DFT results

ordered CdS$_{0.5}$Se$_{0.5}$ [No. 6], uniaxial strain ∥ [100]: -1.5%, transverse dimensions constant by DFT (PBE) -> CBM effective mass 0.10 m₀